[rev-vdW-DF2] the reaction Ta(NH)Br4* → TaNBr4* + H* on N-terminated ε-TaN(10-11): d(N–H) at the transition state for the bond being cleaved = 1.34 Å, magnitude of the TS imaginary frequency with the slab atoms held fixed = 1592 1/cm, q_Bader(ads) at the TS = -1.18 e, ZPE correction to Ea,fwd = -0.14 eV
[rev-vdW-DF2] bond scission of adsorbed (CH3)3CNH that gives (CH3)3CN* and H* on molybdenum (110): d(N–H) at the transition state for the bond being cleaved = 1.27 Å, magnitude of the TS imaginary frequency with the slab atoms held fixed = 947 1/cm, q_Bader(ads) at the TS = -0.79 e, ZPE correction to Ea,fwd = -0.16 eV
[rev-vdW-DF2] the reaction CHNH2* → CHNH* + H* on Ru(10-11): d(N–H) at the transition state for the bond being cleaved = 1.36 Å, magnitude of the TS imaginary frequency with the slab atoms held fixed = 1123 1/cm, q_Bader(ads) at the TS = -0.45 e, ZPE correction to Ea,fwd = -0.18 eV
[rev-vdW-DF2] the reaction Mo(NH)F5* → Mo(HF)NF4* on Mo/N-terminated β-Mo2N(001) (remark: a lower path, on which other bonds change too, may exist): d(N–H) at the transition state for the bond being cleaved = 1.34 Å, dTS(F-H), forming bond = 1.14 Å, magnitude of the TS imaginary frequency with the slab atoms held fixed = 806 1/cm, q_Bader(ads) at the TS = -1.67 e, ZPE correction to Ea,fwd = -0.13 eV
[rev-vdW-DF2] TiSi2(131) surface step CH2NH(ad) → CH2N(ad) + H(ad) (Strukturbericht C54, Si/Ti-terminated, cell edges a < b < c): d(N–H) at the transition state for the bond being cleaved = 1.60 Å, magnitude of the TS imaginary frequency with the slab atoms held fixed = 508 1/cm, q_Bader(ads) at the TS = -1.45 e, ZPE correction to Ea,fwd = -0.20 eV
[rev-vdW-DF2] surface reaction Ti(NH)F3_ads → TiNF3_ads + H_ads on TiN(100), N/Ti termination: d(N–H) at the transition state for the bond being cleaved = 1.40 Å, magnitude of the TS imaginary frequency with the slab atoms held fixed = 1454 1/cm, q_Bader(ads) at the TS = -1.06 e, ZPE correction to Ea,fwd = -0.10 eV
[rev-vdW-DF2] CNH(ads) → CN(ads) + H(ads) on tetragonal MoSi2(110) (Mo/Si termination): d(N–H) at the transition state for the bond being cleaved = 1.46 Å, magnitude of the TS imaginary frequency with the slab atoms held fixed = 964 1/cm, q_Bader(ads) at the TS = -1.07 e, ZPE correction to Ea,fwd = -0.17 eV
[rev-vdW-DF2] reaction Hf(N(CH3)2)(NH)* → Hf(HN(CH3)2)N* on Hf/N-terminated HfN(100) (remark: the program warned about an electronic state): d(N–H) at the transition state for the bond being cleaved = 1.34 Å, dTS(N-H), forming bond = 1.36 Å, magnitude of the TS imaginary frequency with the slab atoms held fixed = 1460 1/cm, q_Bader(ads) at the TS = -0.44 e, ZPE correction to Ea,fwd = -0.07 eV
[rev-vdW-DF2] CH3NH_ads → CH3N_ads + H_ads on silicon-terminated TaSi2(10-12): d(N–H) at the transition state for the bond being cleaved = 1.55 Å, magnitude of the TS imaginary frequency with the slab atoms held fixed = 1346 1/cm, q_Bader(ads) at the TS = -1.21 e, ZPE correction to Ea,fwd = -0.24 eV
[rev-vdW-DF2] the reaction CH3NHC* → CH3NC* + H* on Ir(111): d(N–H) at the transition state for the bond being cleaved = 1.44 Å, magnitude of the TS imaginary frequency with the slab atoms held fixed = 1444 1/cm, q_Bader(ads) at the TS = -0.22 e, ZPE correction to Ea,fwd = -0.19 eV
[rev-vdW-DF2] NH3(a) + F(a) → NH2(a) + HF(a) step at the silicon-terminated (011) plane of the MnP-type phase of RhSi (indexed with b < a < c) (remark: the saddle is mainly another motion than the bond's breaking): d(N–H) at the transition state for the bond being cleaved = 1.61 Å, dTS(H-F), forming bond = 0.99 Å, magnitude of the TS imaginary frequency with the slab atoms held fixed = 36 1/cm, q_Bader(ads) at the TS = -0.79 e, ZPE correction to Ea,fwd = -0.08 eV
[rev-vdW-DF2] CH2NH_ads → CH2N_ads + H_ads on aluminum-terminated Al3Ta(110): d(N–H) at the transition state for the bond being cleaved = 1.49 Å, magnitude of the TS imaginary frequency with the slab atoms held fixed = 1193 1/cm, ZPE correction to Ea,fwd = -0.20 eV
[rev-vdW-DF2] surface reaction CNH_ads → CN_ads + H_ads on IrAl(110), Al/Ir termination: d(N–H) at the transition state for the bond being cleaved = 1.26 Å, magnitude of the TS imaginary frequency with the slab atoms held fixed = 1200 1/cm, q_Bader(ads) at the TS = -0.47 e, ZPE correction to Ea,fwd = -0.15 eV
[rev-vdW-DF2] CHCHNH_ads → CHCHN_ads + H_ads on silicon-terminated NiSi2(111): d(N–H) at the transition state for the bond being cleaved = 1.46 Å, magnitude of the TS imaginary frequency with the slab atoms held fixed = 1306 1/cm, q_Bader(ads) at the TS = -1.75 e, ZPE correction to Ea,fwd = -0.19 eV
[rev-vdW-DF2] CH2NH_ads → CH2N_ads + H_ads on silicon-terminated Mo5Si3(110): d(N–H) at the transition state for the bond being cleaved = 1.39 Å, magnitude of the TS imaginary frequency with the slab atoms held fixed = 1270 1/cm, q_Bader(ads) at the TS = -1.17 e, ZPE correction to Ea,fwd = -0.19 eV
[rev-vdW-DF2] acac(ads) + NH3(ads) → Hacac(ads) + NH2(ads) on Cu(111), Hacac: acetylacetone (enol), acac: acetylacetonate: d(N–H) at the transition state for the bond being cleaved = 1.46 Å, dTS(O-H), forming bond = 1.12 Å, magnitude of the TS imaginary frequency with the slab atoms held fixed = 565 1/cm, q_Bader(ads) at the TS = -0.56 e, ZPE correction to Ea,fwd = -0.12 eV
[rev-vdW-DF2] the reaction NH* + O* → OH* + N* on Co/Si-terminated CoSi(100): d(N–H) at the transition state for the bond being cleaved = 1.27 Å, dTS(H-O), forming bond = 1.27 Å, magnitude of the TS imaginary frequency with the slab atoms held fixed = 1376 1/cm, q_Bader(ads) at the TS = -2.65 e, ZPE correction to Ea,fwd = -0.12 eV
[rev-vdW-DF2] the reaction NH3* + O* → NH2* + OH* on Si-terminated NbSi2(10-12) (remark: the barrier may be too low, as DFT didn't follow the whole path): d(N–H) at the transition state for the bond being cleaved = 1.40 Å, dTS(H-O), forming bond = 1.16 Å, magnitude of the TS imaginary frequency with the slab atoms held fixed = 621 1/cm, q_Bader(ads) at the TS = -1.53 e, ZPE correction to Ea,fwd = -0.13 eV
[rev-vdW-DF2] the reaction CH2NH2* → CH2NH* + H* on Al-terminated γ-TiAl(110): d(N–H) at the transition state for the bond being cleaved = 1.49 Å, magnitude of the TS imaginary frequency with the slab atoms held fixed = 1327 1/cm, q_Bader(ads) at the TS = -1.59 e, ZPE correction to Ea,fwd = -0.24 eV
[rev-vdW-DF2] CHNH2* dissociation to CHNH* + H* on Si-terminated PtSi(011) (cell axes ordered b < a < c): d(N–H) at the transition state for the bond being cleaved = 1.49 Å, magnitude of the TS imaginary frequency with the slab atoms held fixed = 1211 1/cm, q_Bader(ads) at the TS = -0.65 e, ZPE correction to Ea,fwd = -0.20 eV
[rev-vdW-DF2] the reaction CH2NH2* → CH2NH* + H* on Ru/Si-terminated CsCl-type RuSi(110): d(N–H) at the transition state for the bond being cleaved = 1.56 Å, magnitude of the TS imaginary frequency with the slab atoms held fixed = 975 1/cm, q_Bader(ads) at the TS = -0.73 e, ZPE correction to Ea,fwd = -0.25 eV
[rev-vdW-DF2] elementary step hfac* + N2H4* → H(hfac)* + NH2NH* over Rh(111), Hhfac: hexafluoroacetylacetone (enol), hfac: hexafluoroacetylacetonate (remark: the saddle has no imaginary mode on a rigid slab): d(N–H) at the transition state for the bond being cleaved = 1.84 Å, dTS(O-H), forming bond = 1.02 Å, q_Bader(ads) at the TS = -0.89 e, ZPE correction to Ea,fwd = -0.03 eV
[rev-vdW-DF2] surface reaction NH_ads → H_ads + N_ads on the Si termination of IrSi(011) (cell parameters b < a < c): d(N–H) at the transition state for the bond being cleaved = 1.63 Å, magnitude of the TS imaginary frequency with the slab atoms held fixed = 1022 1/cm, q_Bader(ads) at the TS = -1.17 e, ZPE correction to Ea,fwd = -0.16 eV
[rev-vdW-DF2] surface reaction CH2NH2_ads → CH2NH_ads + H_ads on Al3Sc(111), Al/Sc termination: d(N–H) at the transition state for the bond being cleaved = 1.35 Å, magnitude of the TS imaginary frequency with the slab atoms held fixed = 1301 1/cm, q_Bader(ads) at the TS = -1.44 e, ZPE correction to Ea,fwd = -0.21 eV
[rev-vdW-DF2] bond scission of adsorbed CHNH2 that gives CHNH* and H* on platinum (111): d(N–H) at the transition state for the bond being cleaved = 1.49 Å, magnitude of the TS imaginary frequency with the slab atoms held fixed = 1124 1/cm, q_Bader(ads) at the TS = 0.03 e, ZPE correction to Ea,fwd = -0.23 eV
[rev-vdW-DF2] reaction NH3* + O* → NH2* + OH* on Ni/Si-terminated NiSi(010) (axes b < a < c): d(N–H) at the transition state for the bond being cleaved = 1.08 Å, dTS(H-O), forming bond = 1.66 Å, magnitude of the TS imaginary frequency with the slab atoms held fixed = 53 1/cm, q_Bader(ads) at the TS = -1.44 e, ZPE correction to Ea,fwd = -0.02 eV
[rev-vdW-DF2] CH2NH_ads → CH2N_ads + H_ads on silicon-terminated CoSi2(111): d(N–H) at the transition state for the bond being cleaved = 1.57 Å, magnitude of the TS imaginary frequency with the slab atoms held fixed = 1251 1/cm, q_Bader(ads) at the TS = -1.22 e, ZPE correction to Ea,fwd = -0.20 eV
[rev-vdW-DF2] reaction NH3* + Cl* → NH2* + HCl* on Ni-terminated δ-Ni2Si(100) (axes b < a < c): d(N–H) at the transition state for the bond being cleaved = 1.84 Å, dTS(H-Cl), forming bond = 1.35 Å, magnitude of the TS imaginary frequency with the slab atoms held fixed = 117 1/cm, q_Bader(ads) at the TS = -0.61 e, ZPE correction to Ea,fwd = -0.14 eV